## Sn<sub>2</sub>C<sub>5</sub>Si (P3m1)
r2SCAN results
density of electronic states g(E) within roughly 0.2 eV on either side of the Fermi level: 0.220 states/eV per atom